Calculated properties

With r2SCAN + one-dimensional multiphonon theory with HSE06 coupling, we obtain for a silicon–vacancy defect pair (Si_{Al}–V_{N}) in wurtzite aluminum nitride in P6_3mc (overall spin moment 0 μB when the defect charge is +2, 1 μB when it is +1) (remark: the pair isn't bound at some charges; from an extrapolated curve; other routes probably dominate; such values missed their lab check badly, and real capture can be far faster) a σn (direct multiphonon, 300 K, q = +2) of 5.2e-19 cm².
With LC-ωPBE-D3(BJ)/SMD//B3LYP-D4, we obtain for the Ge(GeH3)2(OH)-GeH3 + H2O2 reaction in water (Ge–Ge bond oxidation, Ge cluster model) (3 extra explicit waters, c(etchant) = 1 mol/L, oxidation in one step) (remark: this method missed its lab check; the change with temperature is unreliable; ωB97M-V's barriers for Ge and SiGe are far above those from measured etch rates) a log10 of the reaction rate per bond in 1/s from the Eyring equation at 80 °C with 1 M etchant of -14.5.
Calculations on the gas-phase protolysis GaF3 + CH3CH2OH → Ga(CH3CH2O)F2 + HF with collision-limit rate theory on ωB97M-V//ωB97X-D3(BJ) (remark: this method missed its lab check on rates; no saddle was found, and the real rate may be far lower; the pair may be trapped as a complex) yield an upper bound on log10(k∞/cm³ molecule⁻¹ s⁻¹) at 100 °C of -12.0, an upper bound on log10(k∞/cm³ molecule⁻¹ s⁻¹) at 200 °C of -11.6, an upper bound on log10(k∞/cm³ molecule⁻¹ s⁻¹) at 300 °C of -11.3 and an upper bound on log10(k∞/cm³ molecule⁻¹ s⁻¹) at 400 °C of -11.1.
Calculations on the reaction P-O + H2S → P-SH + H-O of one molecule with one P-O bond in B- and P-doped silica glass with B:P:Si = 3:2:14 (simulated as Si28B6P4O75) (transition state of attack on P bonded to 4 O at one representative 1.56 Å bond, leaving O bonded to 1 P and 1 Si, 134° bond angle at that O) with r2SCAN+rVV10 (remark: the glass is a bond-switching model; other bonds change too; the highest of 2 saddles; a higher saddle may lie on the way) yield a net Bader charge of the phosphorus atom under attack of 3.77 e, a Bader effective charge of the departing O atom of -1.60 e, a q_Bader(S of the molecule) of -0.57 e and a net Bader charge on the transferring H of 0.66 e.
With r2SCAN+rVV10//rev-vdW-DF2, we obtain for adsorbed IrCl3 on Ir(111) with preadsorbed O at 9.7 atoms/nm² (supercell area of 1.03 nm²) (remark: the same calculation in rev-vdW-DF2 missed its lab check on clean surfaces; the layer rearranges into a higher form than its reference, and a lower one may exist; it may split as it lands; the search may have missed a lower arrangement of the layer) an E_ads − E_ads(clean surface), positive if weaker of 1.89 eV.
Calculations on an ordered monolayer of the carboxylic acid C11H5F17O2 (R-COOH → RCOO* + ½ H2, R = 1H,1H,2H,2H-perfluorodecyl) on clean (110) facet of NiAl (2.89 × 10¹⁴ molecules/cm², 1 per cell) with r2SCAN+rVV10 on rev-vdW-DF2 geometries (remark: not checked against measurements) yield a reaction energy per molecule relative to the uncoated surface and gas-phase molecules (negative = favorable) of -2.37 eV and a work function of the bare surface of 4.88 eV.
Calculations on the reaction Si-H* + Ni(acac)2 → Si-Ni(acac)* + Hacac (ligand exchange on a hydrogen-ended surface) on H-saturated Si(100)-(2×1) dimer surface, one H per dimer atom (1.18 nm² supercell) with HSE06-D3(BJ)//r2SCAN+rVV10 with a ωB97M-V cluster correction (remark: not checked against measurements; a structure isn't fully relaxed; crowded by its periodic images; its electronic state is in doubt) yield a saddle-point energy relative to the separated reactants of 0.82 eV.
Calculations on an O vacancy with 2 N in place of 2 O beside it near the interface of orthorhombic Hf0.5Zr0.5O2(100) on amorphous Al2O3 (0.0 Å into the amorphous Al2O3 from interface 1) with HSE06 (remark: one site in one model) yield an integrated spin density in charge state +1 of 1 μB and a largest Hirshfeld atomic magnetic moment, on N, in charge state +1 of 0.73 μB.
With HSE06 on r2SCAN geometries, we obtain for Si-substituted GaAlAs2 (P-4m2, 6.25% of Ga atoms replaced, dopant density 6.8×10²⁰ cm⁻³) (non-SOC calculation, ordered alloy host at its undoped r2SCAN lattice constants, periodic neutral impurity array) (remark: this method missed its lab check) a c-axis optical effective mass of the undoped host at the same electron density in the rigid-band approximation of 0.368 m0 and a free-carrier optical mass for light polarized perpendicular to c (rigid-band host, equal electron concentration) of 0.307 m0.
With rev-vdW-DF2, we obtain for Al(C2H5)3 adsorbed on the CH2CHCH2-precovered (2.9 nm⁻²), Al/Ir-terminated IrAl(110) surface (supercell area of 1.02 nm²) (remark: an adsorbed state may be short-lived; it may split as it lands) a shortest Al–Ir bond length between adsorbate and surface of 2.83 Å, a longest Al-C bond length in the adsorbate of 2.04 Å and a longest carbon-carbon bond length in the adsorbate of 1.54 Å.
Calculations on a bilayer of BiTeCl (Cl-Bi-Te from the bottom) on BiTeCl (Te-Bi-Cl from the bottom) in AbC AcB stacking (registry given bottom first, anions in caps) with optB86b-vdW (remark: not checked against measurements; sensitive to the choice of valence shells) yield a spacing of the atomic planes bounding the van der Waals gap of 2.677 Å.
With G0W0@ωB97X-D3(BJ)//ωB97X-D3(BJ), we obtain for gaseous SiClI (name: chloroiodosilylene) a binding energy of the occupied level numbered 7 from the HOMO, degenerate sets counted once of 16.5 eV.